{"compound": "unmodified nickel (111)", "system": "ordered monolayer of the carboxylic acid C7HF5O2 (R-COOH → RCOO* + ½ H2, R = pentafluorophenyl), coverage 3.85 molecules nm⁻², 2 per surface cell", "method": "rev-vdW-DF2", "remark": "not checked against measurements; uncertain by about 0.2 μB", "spin moment change Δm_s of the FM slab on coating [μB per molecule]": 0.2}
{"compound": "bare Co(0001)", "system": "ordered monolayer of the alcohol C12H26O (R-OH → RO* + ½ H2, R = dodecyl), 4.76 molecules per nm², 1 per cell", "method": "BEEF-vdW on rev-vdW-DF2 geometries", "remark": "not checked against measurements; uncertain by about 0.2 μB", "spin moment change Δm_s of the FM slab on coating [μB per molecule]": 0.1}